First-principles data

Heusler SnTiCo₂ (1 1 0) [Fm3̄m, #225] by DFT-r2SCAN → surface formation energy 2.01 J m-2